DFT results

r2SCAN gives Tm$_3$PbC (space group Pm$\bar{3}$m) an elastic constant (C11) of 197 GPa, an elastic constant (C12) of 36.7 GPa and an elastic constant (C44) of 63.1 GPa.

r2SCAN predicts that SrIrAl$_6$ (space group P4/mmm) has an elastic constant (C11) of 153 GPa, an elastic constant (C12) of 42.5 GPa, an elastic constant (C13) of 55.3 GPa, an elastic constant (C33) of 142 GPa, an elastic constant (C44) of 50.3 GPa and an elastic constant (C66) of 44.7 GPa.

r2SCAN+rVV10 gives Ca$_2$YAgTe$_4$ (space group P2/m) an elastic constant (C46) of 8.0 GPa.

r2SCAN gives Ca$_2$InAlO$_5$ (space group Cmc2$_1$) an elastic constant (C44) of 75.0 GPa, an elastic constant (C55) of 57.2 GPa and an elastic constant (C66) of 86.1 GPa.

r2SCAN+rVV10 predicts that Rb2MoS4 (space group Pnma) has an elastic constant (C11) of 35.7 GPa, an elastic constant (C12) of 9.9 GPa, an elastic constant (C13) of 11.8 GPa, an elastic constant (C22) of 39.2 GPa, an elastic constant (C23) of 8.7 GPa and an elastic constant (C33) of 34.2 GPa.

r2SCAN predicts that Ca$_2$Rh$_2$GaSn$_3$ (space group Cm) has an elastic constant (C46) of 2.8 GPa.

r2SCAN gives YMg$_5$Pd (space group Cmcm) an elastic constant (C44) of 22.5 GPa, an elastic constant (C55) of 51.7 GPa and an elastic constant (C66) of 36.6 GPa.

r2SCAN+rVV10 predicts that C$_6$H$_8$Cu$_2$Mo$_3$N$_6$O$_{10}$ (space group P$\bar{1}$) has an elastic constant (C24) of 0.0 GPa, an elastic constant (C25) of 0.3 GPa, an elastic constant (C26) of 9.3 GPa, an elastic constant (C34) of -0.3 GPa, an elastic constant (C35) of -6.7 GPa and an elastic constant (C36) of 12.1 GPa.

r2SCAN gives Hf2TiNi4As4 (space group Pm) an elastic constant (C44) of 78.8 GPa, an elastic constant (C55) of 64.1 GPa, an elastic constant (C66) of 75.8 GPa, an elastic constant (C15) of 2.7 GPa, an elastic constant (C25) of 6.1 GPa and an elastic constant (C35) of 11.0 GPa.

r2SCAN+rVV10 predicts that Ca$_4$Te$_3$S (space group P2/c) has an elastic constant (C46) of 9.5 GPa.

r2SCAN predicts that ZnS (zinc sulphide) (space group R3m) has an elastic constant (C11) of 130 GPa, an elastic constant (C12) of 60.0 GPa, an elastic constant (C13) of 45.1 GPa, an elastic constant (C33) of 146 GPa, an elastic constant (C44) of 30.9 GPa and an elastic constant (C14) of -1.7 GPa.

r2SCAN predicts that Ba$_5$Al$_6$ (space group P$\bar{6}$m2) has an elastic constant (C11) of 54.6 GPa, an elastic constant (C12) of 12.8 GPa, an elastic constant (C13) of 16.9 GPa, an elastic constant (C33) of 55.1 GPa and an elastic constant (C44) of 14.7 GPa.

r2SCAN+rVV10 gives Ba2ZnSbTe5 (space group Cmc21) an elastic constant (C11) of 73.4 GPa, an elastic constant (C12) of 19.9 GPa, an elastic constant (C13) of 34.9 GPa, an elastic constant (C22) of 38.6 GPa, an elastic constant (C23) of 18.3 GPa and an elastic constant (C33) of 50.7 GPa.

r2SCAN+rVV10 predicts that Ga$_2$S$_3$ (gallium sesquisulfide) (space group Cmc2$_1$) has an elastic constant (C44) of 5.1 GPa, an elastic constant (C55) of 35.8 GPa and an elastic constant (C66) of 15.7 GPa.

r2SCAN gives AgAu3Sn3 (space group R-3) an elastic constant (C11) of 95.7 GPa, an elastic constant (C12) of 67.9 GPa, an elastic constant (C13) of 40.1 GPa, an elastic constant (C33) of 102 GPa, an elastic constant (C44) of 8.6 GPa and an elastic constant (C14) of -0.3 GPa.

r2SCAN+rVV10 gives C$_9$H$_{12}$Cu$_2$N$_8$O$_3$ (space group P$\bar{1}$) an elastic constant (C24) of 0.2 GPa, an elastic constant (C25) of -1.9 GPa, an elastic constant (C26) of -12.0 GPa, an elastic constant (C34) of 3.5 GPa, an elastic constant (C35) of -2.2 GPa and an elastic constant (C36) of -5.1 GPa.

r2SCAN+rVV10 predicts that Sn$_3$TeSe$_3$ (space group P2$_1$/m) has an elastic constant (C46) of 1.2 GPa.

r2SCAN gives V$_2$Mo (space group C2/m) an elastic constant (C46) of 1.4 GPa.

r2SCAN+U predicts that Ba$_4$YCo$_3$O$_{12}$ (space group Cm) has an elastic constant (C44) of 30.8 GPa, an elastic constant (C55) of 31.4 GPa, an elastic constant (C66) of 66.1 GPa, an elastic constant (C15) of 5.5 GPa, an elastic constant (C25) of -1.5 GPa and an elastic constant (C35) of -2.7 GPa.

r2SCAN+rVV10 gives CsTbCdTe$_3$ (space group Cmcm) an elastic constant (C11) of 51.4 GPa, an elastic constant (C12) of 13.4 GPa, an elastic constant (C13) of 10.3 GPa, an elastic constant (C22) of 26.9 GPa, an elastic constant (C23) of 9.6 GPa and an elastic constant (C33) of 65.0 GPa.

r2SCAN predicts that Dy$_2$Ni$_3$Si$_5$ (space group Ibam) has an elastic constant (C11) of 246 GPa, an elastic constant (C12) of 113 GPa, an elastic constant (C13) of 96.0 GPa, an elastic constant (C22) of 240 GPa, an elastic constant (C23) of 90.8 GPa and an elastic constant (C33) of 232 GPa.

r2SCAN predicts that PbMoO$_3$(SeO$_3$) (space group P$\bar{1}$) has an elastic constant (C24) of 0.0 GPa, an elastic constant (C25) of 1.4 GPa, an elastic constant (C26) of 2.2 GPa, an elastic constant (C34) of -1.3 GPa, an elastic constant (C35) of 8.3 GPa and an elastic constant (C36) of 0.2 GPa.

r2SCAN gives Mg$_2$CoRuP$_2$ (space group Ibam) an elastic constant (C11) of 252 GPa, an elastic constant (C12) of 84.3 GPa, an elastic constant (C13) of 63.5 GPa, an elastic constant (C22) of 210 GPa, an elastic constant (C23) of 76.4 GPa and an elastic constant (C33) of 244 GPa.

r2SCAN gives AuIn$_2$ (space group P2$_1$/m) (remark: elastically unstable) an elastic constant (C46) of 1.3 GPa.

r2SCAN gives SrRhSn$_4$ (space group Cmcm) an elastic constant (C44) of 13.5 GPa, an elastic constant (C55) of 39.3 GPa and an elastic constant (C66) of 18.4 GPa.

r2SCAN+rVV10 gives C$_6$H$_5$K$_2$NaO$_7$ (sodium dipotassium citrate) (space group P$\bar{1}$) an elastic constant (C44) of 10.4 GPa, an elastic constant (C55) of 9.8 GPa, an elastic constant (C66) of 20.2 GPa, an elastic constant (C14) of 1.0 GPa, an elastic constant (C15) of -0.8 GPa and an elastic constant (C16) of 1.2 GPa.

r2SCAN+rVV10 gives C$_{14}$H$_{11}$Br$_2$N (space group P2$_1$) an elastic constant (C44) of 6.7 GPa, an elastic constant (C55) of 3.8 GPa, an elastic constant (C66) of 3.9 GPa, an elastic constant (C15) of -0.7 GPa, an elastic constant (C25) of -0.9 GPa and an elastic constant (C35) of 3.8 GPa.

r2SCAN+rVV10 gives La$_4$Sb$_2$Te (space group I$\bar{4}$2d) an elastic constant (C11) of 120 GPa, an elastic constant (C12) of 35.0 GPa, an elastic constant (C13) of 31.0 GPa, an elastic constant (C33) of 114 GPa, an elastic constant (C44) of 24.2 GPa and an elastic constant (C66) of 25.1 GPa.

r2SCAN gives Ba$_4$Ir$_3$TaO$_{12}$ (space group R$\bar{3}$m) an elastic constant (C11) of 230 GPa, an elastic constant (C12) of 89.7 GPa, an elastic constant (C13) of 103 GPa, an elastic constant (C33) of 282 GPa, an elastic constant (C44) of 37.7 GPa and an elastic constant (C14) of 1.0 GPa.

r2SCAN gives VPd3Au2 (space group Cmmm) an elastic constant (C44) of 70.9 GPa, an elastic constant (C55) of 77.1 GPa and an elastic constant (C66) of 68.7 GPa.

r2SCAN gives SrHf$_2$F$_{10}$ (space group C2/c) an elastic constant (C11) of 74.0 GPa, an elastic constant (C12) of 24.3 GPa, an elastic constant (C13) of 47.7 GPa, an elastic constant (C22) of 63.5 GPa, an elastic constant (C23) of 25.9 GPa and an elastic constant (C33) of 66.5 GPa.

r2SCAN+U predicts that NiScGaO$_4$ (space group Imma) has an elastic constant (C44) of 96.6 GPa, an elastic constant (C55) of 92.4 GPa and an elastic constant (C66) of 71.7 GPa.